Calculated properties

crystal; system; functional; result
second activated complex formed as H3PO4 splits the yttrium–oxygen bond of Y(OH)2(H2O)-OY(OH)2(H2O) (a cluster mimicking Y2O3) in aqueous solution; "3 further explicit waters, etchant at 1 mol/L, a path on which the metal first binds the new group; at this point: Y-O forms and H transfer"; ωB97M-V/SMD//B3LYP-D4; "Y-O Wiberg bond order (bond to the leaving group) 0.24; intrinsic atomic orbital charge on the central Y 1.43 e; intrinsic atomic orbital charge on the leaving O -0.73 e; Y-O Wiberg bond order (forming bond) 0.18"
third transition state in the aqueous cleavage of the Y-O bond of Y(OH)2(H2O)-OSi(OH)3 (a cluster model of a silicate of Y) by HF2⁻; "3 further explicit waters, etchant at 1 mol/L, a path on which the metal first binds the new group; at this point: Y-O breaks"; ωB97M-V/SMD//B3LYP-D4; "Y-O Wiberg bond order (bond to the leaving group) 0.10; intrinsic atomic orbital charge on the central Y 1.46 e; intrinsic atomic orbital charge on the leaving O -1.06 e"